r²SCAN+rVV10 predicts that a free-standing (010) film of 6 cation layers cut from non-polar orthorhombic (Pbcn) Hf0.5Zr0.5O2 (indexed on a 4.9 × 5.7 × 5.2 Å cell, Hf and Zr in alternate planes, with 2 H2O taken up on each face per 26 Å² cell) (remark: not checked against measurements; it may have no barrier to the lower form; only metastable) has a surface stress along the cell's 4.95 Å edge (positive if tensile) of 1.52 N/m, a surface stress perpendicular to the cell's 4.95 Å edge (positive if tensile) of -1.19 N/m and a magnitude of the shear surface stress along the cell's 4.95 Å edge of 0.07 N/m.